Computed values

AlO4Pt (I41md), O-site S (next to 2 Al and 1 Pt), 1 out of 16 / N12 (remark: doubtful: it includes the strain energy of another functional's geometry) / substitution energy E_sub 3.26 eV
AgCNO (P21/m), Ag-site Hg, 1 out of 8 / rVV10 / substitution energy E_sub 0.94 eV
Cd3MgO6Zn2 (Pm), Zn-site Al (site 1 of 2), 1 out of 4 / r²SCAN+rVV10 (remark: doubtful: it includes the strain energy of another functional's geometry) / substitution energy E_sub -3.42 eV
BiO4Te (P1), Te-site I (3-fold site), 1 out of 8 / r²SCAN+D4 / substitution energy E_sub 3.92 eV
Cd2Mg3Se8Zn3 (Pm), Zn-site Hg (site 2 of 3), 1 out of 6 / AM05 (remark: doubtful: it includes the strain energy of another functional's geometry) / substitution energy E_sub 0.46 eV
CaB4O7 (Pmn21), Mg substituting for Ca, 1 in 4 / HSE06 / substitution energy E_sub 2.25 eV
Ga2Se3 (I41md), Cl substituting for Se (3-fold site), 1 in 24 / MACE-MPA-0+D3(BJ) (machine-learned potential) / substitution energy E_sub -0.60 eV
BiIn (P4/nmm), Bi-site Sn, 1 out of 16 / r²SCAN (remark: doubtful: it relaxed to a cell whose proportions differ from the given one's by over 8%) / substitution energy E_sub 0.48 eV
Sn5Te6 (C2/m), Te-site I (site 1 of 2), 1 out of 18 / r²SCAN / substitution energy E_sub -0.63 eV
P2SSc6Te3 (P-1), P-site As, 1 out of 6 / PET-OMAD-S (machine-learned potential) / substitution energy E_sub 0.36 eV
BiPd6Ta (P4/mmm), Pd-site Pt (next to 8 Pd and 4 Ta), 1 out of 24 / optPBE-vdW (remark: doubtful: it includes the strain energy of another functional's geometry) / substitution energy E_sub -0.30 eV
Sc3BSn (R-3m), Pb substituting for Sn, 1 in 7 / HSE06 (remark: doubtful: it includes the strain energy of another functional's geometry) / substitution energy E_sub 0.34 eV
2H-SeZn, Zn-site W, 1 out of 18 / r²SCAN / substitution energy E_sub 5.00 eV
HfNb3C4 (Cmmm), Sc substituting for Nb (site 1 of 2), 1 in 12 / PBEsol / substitution energy E_sub -0.34 eV
Li2PbGeCl6 (R3), Ga substituting for Ge, 1 in 4 / LDA (remark: doubtful: it includes the strain energy of another functional's geometry) / substitution energy E_sub 0.45 eV
cubic double perovskite AlNbO6Sr2, Al-site Se, 1 out of 4 / r²SCAN / substitution energy E_sub 10.62 eV
AsBaPRu2 (I4mm), As-site Ge, 1 out of 5 / HSE06 / substitution energy E_sub 0.78 eV
Ba2O7Si2Zn (C2/c), O-site H (site 4 of 4), 1 out of 14 / PBEsol / substitution energy E_sub 5.93 eV
HfNi2Si2 (I4/mmm), Bi substituting for Hf, 1 in 5 / PBEsol / substitution energy E_sub 4.18 eV
Ga2AlB2As5 (R3m), Cd substituting for Ga (site 2 of 2), 1 in 6 / r²SCAN / substitution energy E_sub 1.48 eV
As2La2Pt (P63/mmc), As-site P (6-fold site), 1 out of 12 / HSE06 / substitution energy E_sub 0.07 eV
TaMoS3Se (R3m), Br substituting for Se, 1 in 4 / optB88-vdW / substitution energy E_sub 0.34 eV
Ge2Nb2Ta (P4/mbm), Ge-site In, 1 out of 12 / vdW-DF3-opt2 (remark: doubtful: it includes the strain energy of another functional's geometry) / substitution energy E_sub 1.69 eV
B2Mn (P6/mmm), B-site Ga, 1 out of 16 / PBEsol / substitution energy E_sub 3.36 eV